First-principles data

monoclinic HfV$_{2}$MoN$_{4}$ in P2/m, no. 10 by PBE => atomic volume 10.0 Å^3/atom